MACE-MPA-0 (machine-learned potential) predicts that orthorhombic NbZrTi2O8 (Pmm2, no. 25) has a ΔEf of -3.01 eV per atom.
GGA-PBEsol predicts that monoclinic PdNi3Sn4 (Pm, no. 6) ((100) in-plane biaxial strain of +3%) has a lattice constant a of 5.674 Å, a unit-cell edge length b of 3.924 Å, a c lattice constant of 6.178 Å, a density ρ of 9.143 g cm⁻³, an average nearest-neighbor distance of 2.554 Å and a shortest bond length from Sn to its first coordination sphere of 2.496 Å.
GGA-PBEsol predicts that cubic MgGa3 (Pm-3m, no. 221) has a N(E) within ~0.2 eV of EF of 0.347 states/eV per atom and a mean carrier speed at the Fermi energy of 12.94 10⁵ m/s.
GFN1-xTB (tight binding) gives Sn11Si (Cm) a G_VRH of 18.37 GPa and a Young's modulus (Voigt–Reuss–Hill average) of 49.69 GPa.
r²SCAN gives β-Ti3Au (Pm-3n) (remark: doubtful: the average over energy may be far from the value at the Fermi level itself, and can even change the other way) a N(E) within ~0.2 eV of EF of 0.899 states/eV per atom.
MACE-MPA-0 (machine-learned potential) gives TiMoB4 (Pmmm) a ΔEf of -0.72 eV per atom.
r²SCAN gives a nanosheet of ordered W0.5Mo0.5S2 (uniaxially strained in-plane by +1%, normal to a shortest lattice vector) an electron affinity χ of 4.28 eV.
r²SCAN gives tetragonal TaMoCuAl5 (P4/mmm, no. 123) ((001) in-plane biaxial strain of -1%) a N(E) within ~0.2 eV of EF of 0.342 states/eV per atom, an E_strain of 3.418 meV per atom and a mean in-plane normal stress in the tension-positive convention of -3.751 GPa.
MACE-MPA-0 (machine-learned potential) gives rhombohedral ScInAl2O6 (R3, no. 146) (remark: without LO-TO splitting) a highest Γ-point phonon frequency of 669 cm^-1.
GGA-PBE predicts that Hf2NbTi2C5 (R3m) (+1.5% biaxial strain in the (0001) plane) has an atomic volume of 11.6 Å3/atom.
rVV10 predicts that In2ClI (Amm2) (+2.4% biaxial strain in the (001) plane) has an atomic volume of 35.7 Å3/atom.
SCAN predicts that monoclinic TiMoGeSi3 (C2, no. 5) has a N(E) within ~0.2 eV of EF of 0.371 states/eV per atom.
PBE+D3(BJ) predicts that monoclinic TaMoS4 (Pm, no. 6) ((001) in-plane biaxial strain of +2.4%) has an atomic volume of 18.5 Å3/atom.
GGA-PBEsol gives hexagonal MnS (P63/mmc, no. 194) (using the NiS cell parameters) a total magnetic moment per atom of 1.03 μB per atom.
GGA-PBE gives cubic AuScPb2 (Fm-3m, no. 225) a density ρ of 11.04 g cm⁻³, an average nearest-neighbor distance of 3.177 Å, a lattice constant a of 7.337 Å and a mean distance d_avg of the 8 nearest atoms from the Pb site of 3.177 Å.
GGA-PBEsol gives trigonal ordered Cd0.5Zn0.5S (P3m1, no. 156) a C33 of 127.6 GPa and a C44 of 18.70 GPa.